First-principles data

Calculations on TaMg₂La₃O₉ (P2₁/c, No. 14) with r2SCAN yield a principal component of the electric field gradient at the tantalum site of -2.69 ×10²¹ V/m², an asymmetry parameter of the electric field gradient at Ta of 0.75, a Ta NQCC (absolute value) of 206 MHz and a maximum tantalum nuclear quadrupole resonance (NQR) frequency of 41.6 MHz.
With r2SCAN, we obtain for Zn₅Ag₃Ca₂ (P-4m2, No. 115) a hyperbolic bandwidth of 0.00 eV and an avg. Im ε_inter for λ from 800 to 2500 nm of 52.
With r2SCAN, we obtain for Ga₆MgLa (Pmm2, No. 25) a lanthanum 5d density of states at the Fermi energy per eV per lanthanum atom of 0.54, a lanthanum 4f density of states at the Fermi energy per eV per lanthanum atom of 0.13, a gallium 4s density of states at the Fermi energy per eV per gallium atom of 0.078 and a gallium 4p density of states at the Fermi energy per eV per gallium atom of 0.29.
Calculations on AuUSi (P-6m2, No. 187) with r2SCAN yield a first-neighbor distance r(Au–Si) of 2.49 Å and a first-neighbor distance r(U–Au) of 3.18 Å.
Calculations on Tl₆ICl₅ (C2/m, No. 12) with r2SCAN yield a bandgap (r2SCAN, SOC not included) of 2.41 eV.
With r2SCAN, we obtain for TaNa₂CsO₄ (I-42m, No. 121) an energy above hull (E_hull) of 59 meV/atom, an E_coh of 5.20 eV per atom, a mass density of 4.90 g/cm3 and an E_form (SOC) of -2.432 eV per atom.
With r2SCAN, we obtain for Sc6Si2TeSe3 (C2/m) an unscreened plasma energy of the conduction electrons of 3.36 eV, a lowest principal unscreened plasma frequency of 2.66 eV, a lowest plasmon energy of 17.27 eV, a solar-weighted absorptance of an optically thick sample of 59 %, a VLT (10 nm film) of 41 % and a hyperbolic bandwidth of 0.00 eV.
With r2SCAN, we obtain for PdRh₆Co (C2/m, No. 12) a nearest-neighbour spacing d(Rh–Rh) of 2.61 Å, a first-neighbor distance r(Co–Rh) of 2.63 Å and a first-neighbor distance r(Rh–Pd) of 2.69 Å.